Q: What does hybrid DFT (HSE06) give for a Sn-on-In substitution (Sn<sub>In</sub>) (site 1 of 3) in In<sub>7</sub>Te<sub>10</sub> (R32, No. 155) (1 in 14) (remark: doubtful: a missing or small moment may come from starting with too little spin, or none)?
A: The calculated widest gap in the density of states around E<sub>F</sub> is 1.292 eV and the calculated HOMO-LUMO gap is 0.000 eV.

Q: What does HSE06+D3 give for an isolated sheet of HfNAt (Pmmn, No. 59) (1 layer)?
A: The m<sub>e</sub>* is 0.26 m₀.

Task: estimate the hybrid DFT (HSE06) result for the Au<sub>3</sub>Cu<sub>2</sub>In(010) surface (Cmmm, No. 65) (6.5 Å film) (remark: doubtful: it includes the strain energy of another functional's geometry).
Answer: γ<sub>surf</sub> 0.73 J m-2

Task: estimate the r2SCAN+D4 result for As substituting for S in Zn5SSe3Te (R3m) (1 in 4).
Answer: substitution energy 2.04 eV